DFT results

triclinic C6H4BF3N2Se in P-1; r²SCAN+rVV10; electron effective mass at 14° from the normal to the bc plane 1.4 mₑ; effective electron mass at 11° to the [1−1−1] direction 6.3 mₑ; effective electron mass at 2° to the [01−1] direction 45 mₑ
monoclinic Cu2Mn3O8 in C2/m; r²SCAN+U; me* (5° from [100]) 1.1 mₑ; electron effective mass along [010] 2.6 mₑ; electron effective mass at 5° from the normal to the ab plane 7.0 mₑ
monoclinic Ba4AsI5 in C2/m; r²SCAN+rVV10; electron effective mass along [010] 0.37 mₑ; effective electron mass in the c direction 0.43 mₑ; effective mass of electrons normal to the (100) plane 2.4 mₑ
monoclinic KBrCl in C2/m; r²SCAN+rVV10; me* (19° from [100]) 0.63 mₑ; electron effective mass along [010] 6.6 mₑ; electron effective mass at 19° from the normal to the ab plane 31 mₑ
trigonal CsSrNdBr6 in P-31c; r²SCAN+rVV10; electron effective mass in the ab plane 9.7 mₑ; effective electron mass in the c direction 13 mₑ
monoclinic CsKHgCl4 in P2_1/m; r²SCAN+rVV10; electron effective mass along [010] 0.61 mₑ; electron effective mass at 10° from the normal to the ab plane 0.76 mₑ; me* (10° from [100]) 0.85 mₑ
orthorhombic GaAsO4 (gallium orthoarsenate) in C222_1; r2SCAN meta-GGA; electron effective mass along a 0.46 mₑ; electron effective mass along [010] 0.47 mₑ; effective electron mass in the c direction 0.49 mₑ
triclinic BaP8 in P-1; r2SCAN meta-GGA; electron effective mass at 39° from the normal to the bc plane 0.50 mₑ; effective mass of electrons at an angle of 39° to the crystallographic b axis 0.84 mₑ; conduction-band effective mass 42° off the ac-plane normal 0.93 mₑ